Compound & Symmetry & Functional & Enthalpy of formation [eV atom⁻¹] \\
\hline
cubic antiperovskite CuNi$_{3}$N & - & r2SCAN & -0.02 \\
Li4TeO5 & P-1 & r2SCANh & -1.91 \\